{"compound": "Pb2CdO2ICl", "space_group": "Cm", "method": "r2SCAN+rVV10", "enthalpy of formation [eV/atom]": -1.26}
{"compound": "Ca1 Mg1 P2 Ra1", "space_group": "Cmc2_1, no. 36", "method": "r2SCAN+rVV10", "electron effective mass m_n* (density of states) [m₀]": 0.48, "N_c at 300 K [per cm³]": 8.2e+18, "energy distance from the lowest conduction band to the next [eV]": 1.23, "hole effective mass m_h* [m₀]": 0.58, "hole DOS mass m_dh [m₀]": 0.83, "N_v at 300 K [per cm³]": 1.9e+19}